{"formula": "3R-CuInO2", "case": "sheared by +3.6% between the [0001] and [1-100] axes", "xc": "PBE0", "theoretical smallest direct gap [eV]": 3.396, "energy relative to the unstrained cell [meV/atom]": 1.049, "shear stress [GPa]": 0.680}
{"formula": "spinel CdIn2O4", "sg": "Fd-3m", "case": "-1% biaxial strain in the (110) plane", "xc": "HSE06", "theoretical smallest direct gap [eV]": 2.659}
{"formula": "thortveitite-type In2Si2O7", "case": "under uniaxial strain of -1.6% in the [010] direction", "xc": "HSE06", "theoretical smallest direct gap [eV]": 4.864}
{"formula": "Pb2CdSnSe4", "sg": "R3m", "case": "-1.6% uniaxial strain along [0001]", "xc": "DD-PBE0", "theoretical smallest direct gap [eV]": 0.423}
{"formula": "Cd2Pb3S2Te3", "sg": "R3m, #160", "xc": "PBE0", "theoretical smallest direct gap [eV]": 1.694}
{"formula": "Cd2Be2S3Se", "sg": "R3m, #160", "case": "uniaxially strained by -1.5% along [1-100], zero transverse strain", "xc": "sX-LDA", "theoretical smallest direct gap [eV]": 2.166}
{"formula": "BaS", "sg": "P6_3/mmc, #194", "experiment": "BaS (NaCl type, Fm-3m): smallest direct gap = 3.94 eV (single crystal, 2 K, direct gap at X point)", "xc": "DD-r²SCANH", "theoretical smallest direct gap [eV]": 3.756}
{"formula": "Sn2Ge2SSe3", "sg": "Pm", "xc": "HSE06", "theoretical smallest direct gap [eV]": 1.508}
{"formula": "CsAlTe2", "sg": "Ama2, #40", "xc": "EV93", "theoretical smallest direct gap [eV]": 2.534}
{"formula": "CaGeP2", "sg": "I-42d, #122", "xc": "r²SCAN+SOC", "theoretical smallest direct gap [eV]": 1.910}
{"formula": "In3Ga3Sb5As", "sg": "P3m1, #156", "xc": "HSE12", "theoretical smallest direct gap [eV]": 0.265}
{"formula": "GaAl5P6", "sg": "P3m1, #156", "xc": "TASK", "theoretical smallest direct gap [eV]": 3.240}